Task: estimate the r2SCAN+rVV10 result for triclinic Sc₂Si₂Te₃S₃ in #1.
Answer: enthalpy of formation -1.1 eV/atom